PBEsol+DMFT run on Ta2Mn2O7 in C2/m, substitutional phosphorus impurity at the tantalum site (PTa), substitution level 1/6 (remark: not the ground state) finished: long-time d-shell moment in the paramagnet (maximum over sites) = 4.866 μ_B, maximum equal-time d-shell moment = 4.880 μ_B
GGA-PBEsol run on AlCu4 in P-3m1, (0001) slab, t_film = 20.3 Å (remark: doubtful) finished: electron work function = 5.06 eV
DFT-LDA run on MnZr3Sc3As2 in P31m finished: density of states N(E) averaged over approximately EF ± 0.4 eV = 1.099 states/eV per atom
GGA-PBEsol run on PuGe3 in Pm-3m, (111) slab, t_film = 9.7 Å (remark: not the ground state; doubtful) finished: density of states N(E) averaged over approximately EF ± 0.2 eV = 1.909 states/eV per atom
r²SCAN run on Ga2Al2As3Sb in Cmm2, Si substituting for As (site 1 of 2), 1 in 12 (remark: doubtful) finished: substitutional energy = 1.78 eV
r2SCAN+rVV10 run on PdCo2Sc3 in P4/mmm, substitutional zinc impurity at the cobalt site (ZnCo), substitution level 1/8 finished: density of states N(E) averaged over approximately EF ± 0.4 eV = 0.441 states/eV per atom, degree of spin polarisation around EF = 23.00 %, largest on-site spin moment = 1.315 μ_B
r²SCAN run on AgAsO3 in R-3, neutral Ag-on-As antisite, 30-atom cell finished: average displacement of first-nearest-neighbor atoms away from the defect site = 0.161 Å, maximum displacement of a host atom from its unrelaxed position = 0.211 Å
evGW0@r2SCAN run on AgScNa2F6 in R3 finished: calculated widest band gap in the vicinity of the Fermi level = 7.193 eV, calculated occupied-unoccupied gap = 7.193 eV
DD-RSH-CAM run on LaOH in F-43m, neutral vacancy on the oxygen sublattice (VO), 24-site supercell finished: calculated widest band gap in the vicinity of the Fermi level = 3.501 eV, calculated occupied-unoccupied gap = 0.650 eV
HSE run on OsBaO3 in Pm-3m, neutral vacancy on the osmium sublattice (VOs), 35 atoms per supercell, pure elements as reference (remark: doubtful: it includes the strain energy of another functional's geometry) finished: formation energy = -1.65 eV
r²SCAN run on Ag3Pt in Pm-3m finished: cell parameter a = 4.051 Å, theoretical density = 12.95 g cm⁻³, average nearest-neighbor distance = 2.865 Å, closest atom–atom distance = 2.865 Å
GGA-PBEsol run on CuYbSb in Cmc21, substitutional tin impurity at the antimony site (SnSb), substitution level 1/8 (remark: doubtful) finished: substitutional energy = 0.32 eV